First-principles data

formula & space group & case & theory & result \\
\hline
manganese phosphorus trisulfide & C2/m & - & r2SCAN+rVV10 & ρ 2.96 g/cm^3; formation energy with respect to competing phases -89 meV/atom; E$_{coh}$ per atom 3.92 eV/atom \\
Ta$_4$GeAs$_3$ & Pmm2 & - & r2SCAN meta-GGA & ρ 12.16 g/cm^3; formation energy with respect to competing phases 66 meV/atom; E$_{coh}$ per atom 6.03 eV/atom; density of states at the Fermi level 0.41 per eV per atom \\
Na$_5$In$_2$Te$_6$ & Cmc2$_1$ & - & r2SCAN+rVV10 & ρ 4.59 g/cm^3; formation energy with respect to competing phases -14 meV/atom; E$_{coh}$ per atom 2.86 eV/atom \\
ZrIrSb & F-43m & - & r2SCAN+D3 & ρ 10.75 g/cm^3; formation energy with respect to competing phases -334 meV/atom \\
Zr$_4$Ru$_5$Rh$_2$As$_6$ & I4/mmm & - & GGA-PBE & ρ 9.25 g/cm^3; E$_{coh}$ per atom 5.90 eV/atom; density of states at the Fermi level 0.37 per eV per atom \\
LiCo(CO3)2 & P-31c & no spin & r2SCAN meta-GGA & ρ 3.55 g/cm^3; E$_{coh}$ per atom 5.41 eV/atom \\
C$_6$N$_4$S$_6$ & P$\bar{1}$ & - & r2SCAN+D4 & ρ 2.07 g/cm^3; formation energy with respect to competing phases 337 meV/atom \\
ScIn4 & Cmmm & - & r2SCAN meta-GGA & ρ 7.17 g/cm^3; formation energy with respect to competing phases 34 meV/atom; E$_{coh}$ per atom 3.01 eV/atom; density of states at the Fermi level 0.39 per eV per atom \\
RbTlF$_3$ & Fm$\bar{3}$m & - & r2SCAN meta-GGA & ρ 5.42 g/cm^3; E$_{coh}$ per atom 3.48 eV/atom \\
La2MgBe2O6 & R-3m & - & r2SCAN+rVV10 & ρ 5.57 g/cm^3; formation energy with respect to competing phases 149 meV/atom; E$_{coh}$ per atom 6.39 eV/atom \\
PbBi$_2$Se$_4$ & R$\bar{3}$m & - & r2SCAN+rVV10 & ρ 7.70 g/cm^3; formation energy with respect to competing phases 1 meV/atom; E$_{coh}$ per atom 3.22 eV/atom \\
Y3In & Pm-3m & - & r2SCAN meta-GGA & ρ 5.46 g/cm^3; formation energy with respect to competing phases 30 meV/atom; E$_{coh}$ per atom 4.03 eV/atom; density of states at the Fermi level 0.69 per eV per atom \\
KMn3AsSe2 & Immm & - & r2SCAN+rVV10 & ρ 4.11 g/cm^3; formation energy with respect to competing phases 29 meV/atom; E$_{coh}$ per atom 3.70 eV/atom \\
K$_3$Cr$_4$F$_{12}$ & Pmm2 & - & r2SCAN+U & ρ 3.36 g/cm^3 \\
KCuMn3S4 & Ima2 & no spin & GGA-PBE & ρ 3.56 g/cm^3; E$_{coh}$ per atom 3.73 eV/atom; density of states at the Fermi level 0.91 per eV per atom \\
Cs$_2$Co$_2$O$_5$ & R32 & - & r2SCAN+U & ρ 3.84 g/cm^3; formation energy with respect to competing phases 82 meV/atom \\